Calculated properties

r²SCAN run on a-InGaZnO4, Zn atom (bonded to 4 O; 3.51 Å from the defect) at interstitial H (charge -1; as a hydroxyl; nearest metals Ga at 2.4 Å, Zn at 2.6 Å, In at 2.8 Å, Ga at 3.1 Å and Zn at 3.3 Å) (remark: such values missed their lab check; a learned potential made the glass; metals trap two of the electrons, and in HSE06 such forms are almost never as stable as charge +1; includes a lasting rearrangement of the glass) finished: C_Q (e²qQ/h) of ⁶⁷Zn = 32.6 MHz, electric field gradient asymmetry parameter = 0.26